Task: estimate the PBEsol+DMFT result for PtPdCo4Ni2 (Pm).
Answer: largest lasting moment of a d shell in the paramagnet 1.119 μB, largest instantaneous moment of a d shell 1.739 μB and mass enhancement of the quasiparticles 2.465

Q: What does PBEsol+DMFT give for MgSc7Rh2Ag6 (I4mm)?
A: The largest lasting moment of a d shell in the paramagnet is 0.064 μB, the largest instantaneous moment of a d shell is 1.152 μB and the mass enhancement of the quasiparticles is 1.013.

Task: estimate the PBEsol+DMFT result for ordered Ba0.5Ca0.5RuO4 (R-3).
Answer: largest lasting moment of a d shell in the paramagnet 1.299 μB and largest instantaneous moment of a d shell 1.968 μB

Q: What does PBEsol+DMFT give for Ti2CaN3 (Immm)?
A: The largest lasting moment of a d shell in the paramagnet is 0.103 μB, the largest instantaneous moment of a d shell is 1.383 μB and the mass enhancement of the quasiparticles is 1.137.

Task: estimate the PBEsol+DMFT result for a Sb substitutional on Ge in Co6SiGe2 (P-62m) (substituted fraction x = 1/6).
Answer: largest lasting moment of a d shell in the paramagnet 0.515 μB and largest instantaneous moment of a d shell 1.473 μB

Task: estimate the PBEsol+DMFT result for V5S4 (I4/m).
Answer: largest lasting moment of a d shell in the paramagnet 0.234 μB, largest instantaneous moment of a d shell 1.855 μB and mass enhancement of the quasiparticles 1.311

Q: What does PBEsol+DMFT give for the (101) facet of Rh5FeMg4 (P4/mmm) (6.0 Å thick film)?
A: The largest lasting moment of a d shell in the paramagnet is 2.987 μB and the largest instantaneous moment of a d shell is 3.121 μB.

Task: estimate the PBEsol+DMFT result for Ni9PtMn2 (Cmmm).
Answer: largest lasting moment of a d shell in the paramagnet 3.454 μB and largest instantaneous moment of a d shell 3.631 μB

Q: What does PBEsol+DMFT give for a (101) slab of In2Co (thickness of about 8 Å, with substitution of the outermost Co by Fe)?
A: The largest lasting moment of a d shell in the paramagnet is 1.480 μB, the largest instantaneous moment of a d shell is 2.169 μB and the mass enhancement of the quasiparticles is 3.067.

Task: estimate the PBEsol+DMFT result for SnPd6Cr (P4/mmm).
Answer: largest lasting moment of a d shell in the paramagnet 4.226 μB and largest instantaneous moment of a d shell 4.333 μB

Task: estimate the PBEsol+DMFT result for CoIrTa (P63/mmc).
Answer: largest lasting moment of a d shell in the paramagnet 0.205 μB, largest instantaneous moment of a d shell 1.415 μB and mass enhancement of the quasiparticles 1.252

Task: estimate the PBEsol+DMFT result for Be7FeCu8 (Fd-3m) (far pair).
Answer: largest lasting moment of a d shell in the paramagnet 1.656 μB and largest instantaneous moment of a d shell 2.163 μB

Task: estimate the PBEsol+DMFT result for Cu3NiCo4 (R-3m).
Answer: largest lasting moment of a d shell in the paramagnet 0.926 μB and largest instantaneous moment of a d shell 1.626 μB

Q: What does PBEsol+DMFT give for the neutral Sb self-interstitial in MnLiSb (P4/nmm) (calculated in a cell of 24 atoms)?
A: The largest lasting moment of a d shell in the paramagnet is 4.687 μB and the largest instantaneous moment of a d shell is 4.722 μB.

Q: What does PBEsol+DMFT give for the (100) surface of HfNbAu (P4/nmm) (5.1 Å film)?
A: The largest lasting moment of a d shell in the paramagnet is 0.171 μB, the largest instantaneous moment of a d shell is 1.801 μB and the mass enhancement of the quasiparticles is 1.062.

Q: What does PBEsol+DMFT give for a Cr substitutional on In (site 1 of 2) in c-indium sesquioxide (substituted fraction x = 1/16)?
A: The largest lasting moment of a d shell in the paramagnet is 2.967 μB and the largest instantaneous moment of a d shell is 3.095 μB.